We ran r2SCAN on an Al-on-As substitution in AsMn3 (P21/m) (1 out of 8) (remark: doubtful: the cells may be in different spin or electronic states, so their differences needn't come from the stated change) and found that its near-Fermi-level density of states (DOS, window half-width ≈ 0.4 eV) is 0.556 states/eV per atom, its spin polarization near the Fermi level is -3.57 % and its M_tot per cell is 3.699 μ_B. We ran r2SCAN on a Pb-on-Sb substitution (4-fold site) in AsBa2Cu4Sb3 (C222) (1 out of 9) and found that its near-Fermi-level density of states (DOS, window half-width ≈ 0.4 eV) is 0.331 states/eV per atom. We ran PBEsol on CrPd5Ru3 (Imm2) and found that its near-Fermi-level density of states (DOS, window half-width ≈ 0.4 eV) is 1.084 states/eV per atom and its CrRu8–CrPd8 mixing energy (I4/mmm endmembers as reference) is 101.7 meV/atom. We ran LDA on a neutral vacancy on the C sublattice (site 2 of 2) in C3Hf6N4Zr (C2/m) (42-atom host supercell) and found that its near-Fermi-level density of states (DOS, window half-width ≈ 0.4 eV) is 0.241 states/eV per atom. We ran r2SCAN on neutral antisite Sc on the Ir sublattice (4-fold site) in B2Ir5Sc2Si (P4/mbm) (40-atom host supercell) and found that its near-Fermi-level density of states (DOS, window half-width ≈ 0.4 eV) is 0.253 states/eV per atom. We ran HSE06 on Ru substituting for V in V3Co (Pm-3n) (1 in 24) and found that its near-Fermi-level density of states (DOS, window half-width ≈ 0.4 eV) is 0.581 states/eV per atom. We ran r2SCAN+SOC on LaPd3In2 (P63/mmc) and found that its near-Fermi-level density of states (DOS, window half-width ≈ 0.4 eV) is 0.518 states/eV per atom. When a neutral B vacancy (site 1 of 3) in Mo2Ir3B5 (Imm2) (50-atom cell) is calculated with r2SCAN, the near-Fermi-level density of states (DOS, window half-width ≈ 0.4 eV) is 0.354 states/eV per atom. When an In-on-Ag substitution in AgCoMo6 (Pm-3) (1 out of 4) is calculated with HSE06, the near-Fermi-level density of states (DOS, window half-width ≈ 0.4 eV) is 0.487 states/eV per atom, the spin polarization near the Fermi level is -1.97 % and the largest local spin magnetic moment μ_spin is 2.404 μ_B. We ran r2SCAN on a neutral Cr-on-Te antisite in CrNi3Te4 (P-43m) (32-atom cell) and found that its near-Fermi-level density of states (DOS, window half-width ≈ 0.4 eV) is 0.680 states/eV per atom, its spin polarization near the Fermi level is 7.82 %, its M_tot per cell is 10.81 μ_B and its largest local spin magnetic moment μ_spin is 3.976 μ_B. When Si substituting for Ga in LaYPd5Ga2 (P4/mmm) (1 in 8) is calculated with r2SCAN, the near-Fermi-level density of states (DOS, window half-width ≈ 0.4 eV) is 0.461 states/eV per atom. We ran r2SCAN on Mn substituting for Co in CoPdNi2 (P4/mmm) (1 in 8) and found that its near-Fermi-level density of states (DOS, window half-width ≈ 0.4 eV) is 0.975 states/eV per atom, its spin polarization near the Fermi level is -66.07 %, its M_tot per cell is 30.86 μ_B and its largest local spin magnetic moment μ_spin is 3.614 μ_B. We ran r2SCAN+D3(BJ) on MoSSe9Ta4 (Cm) and found that its near-Fermi-level density of states (DOS, window half-width ≈ 0.4 eV) is 0.519 states/eV per atom. We ran PBEsol on neutral antisite Ti on the Hf sublattice (site 1 of 3) in ordered Hf0.375Ti0.625Si (Pm) (32-atom host supercell) and found that its near-Fermi-level density of states (DOS, window half-width ≈ 0.4 eV) is 0.380 states/eV per atom. We ran r2SCAN on Co4FeMnNi8 (Cm) and found that its near-Fermi-level density of states (DOS, window half-width ≈ 0.4 eV) is 0.975 states/eV per atom, its spin polarization near the Fermi level is -68.32 %, its largest local spin magnetic moment μ_spin is 3.365 μ_B and its FeCo2Ni4–MnCo2Ni4 mixing energy (R3m endmembers as reference) is 0.078 meV/atom. When a neutral vacancy on the La sublattice (14-fold site) in La5SnZn2 (I4/mcm) (32-atom host supercell) is calculated with HSEsol, the near-Fermi-level density of states (DOS, window half-width ≈ 0.4 eV) is 0.957 states/eV per atom. When an Ir-on-Rh substitution (site 3 of 3) in LaRh3 (C2/m) (1 out of 27) is calculated with HSE06, the near-Fermi-level density of states (DOS, window half-width ≈ 0.4 eV) is 0.648 states/eV per atom. When C7Nb3Ta2V2 (R3m) is calculated with r2SCAN+SOC, the near-Fermi-level density of states (DOS, window half-width ≈ 0.4 eV) is 0.407 states/eV per atom. When a neutral Sn interstitial in BaPdSn (P213) (24-atom host supercell) is calculated with HSE06, the near-Fermi-level density of states (DOS, window half-width ≈ 0.4 eV) is 0.368 states/eV per atom. We ran rev-vdW-DF2 on Au2GaMg3Y3 (P-62m) and found that its near-Fermi-level density of states (DOS, window half-width ≈ 0.4 eV) is 0.625 states/eV per atom. When Y substituting for Hf (next to 3 Se and 3 Te) in Hf2ZrSeTe5 (P3m1) (12.5% Y) is calculated with rVV10, the near-Fermi-level density of states (DOS, window half-width ≈ 0.4 eV) is 0.253 states/eV per atom. When Al3AuLa2Zn4 (P-4m2) is calculated with PBEsol, the near-Fermi-level density of states (DOS, window half-width ≈ 0.4 eV) is 0.498 states/eV per atom. We ran PBEsol on Ca substituting for Zr in rock-salt ZrN (Fm-3m) (1 in 27) and found that its near-Fermi-level density of states (DOS, window half-width ≈ 0.4 eV) is 0.294 states/eV per atom. When Fe substituting for Pt in Hf2PtGe2 (C2/m) (25% Fe) is calculated with r2SCAN, the near-Fermi-level density of states (DOS, window half-width ≈ 0.4 eV) is 0.425 states/eV per atom.